unsupported 6-cation-layer (001) slab cleaved from ferroelectric o-HfO<sub>2</sub> (Pca21), c-axis polarization, 26 Å² cell, 4 H<sub>2</sub>O added to each surface, 1 H⁺ relocated from the positively poled to the negatively poled surface / HSE06 on r2SCAN+rVV10 geometries (remark: not checked against measurements) / γ<sub>surf</sub> (mean of both faces, relative to the crystal and free H2O at 0 K): -0.73 J/m2 / energy above the monoclinic bulk (space group P21/c), with H<sub>2</sub>O referenced to the free molecule at 0 K: -127.6 meV per cation / relative energy of the parent bulk polymorph, referenced to bulk monoclinic P21/c: 72.4 meV per cation
freestanding (100)-oriented tetragonal ZrO<sub>2</sub> (P42/nmc) thin film with a thickness of 8 cation layers, top and bottom surfaces each with 5 H<sub>2</sub>O added per 37 Å², Miller indices of the 3.6 × 3.6 × 5.2 Å cell / one-shot HSE06 on r2SCAN+rVV10 orbitals and geometries (remark: the same calculation in r2SCAN+rVV10 missed its lab check) / γ<sub>surf</sub> (mean of both faces, relative to the crystal and free H2O at 0 K): -0.56 J/m2
freestanding (101)-oriented tetragonal Hf<sub>0.5</sub>Zr<sub>0.5</sub>O<sub>2</sub> (P42/nmc) thin film with a thickness of 5 cation layers, alternating Hf/Zr planes, 2 F substituting for each of 1 O per 45 Å² per side, indexed to a 3.6 × 3.6 × 5.2 Å cell / PBEsol on r2SCAN+rVV10 geometries (remark: not checked against measurements) / γ<sub>surf</sub> (mean of both faces, relative to the crystal and free HF and H2O at 0 K): 0.37 J/m2 / E<sub>form</sub> referenced to monoclinic P21/c bulk and free molecular HF and H<sub>2</sub>O at 0 K: 211.4 meV per cation / relative energy of the parent bulk polymorph, referenced to bulk monoclinic P21/c: 106.6 meV per cation / E<sub>sub</sub> per substitution of 2 F for one O on the pristine slab, using HF and producing H<sub>2</sub>O (negative when energetically favoured): -2.376 eV / magnitude of the vacuum potential step across the slab: 0.03 eV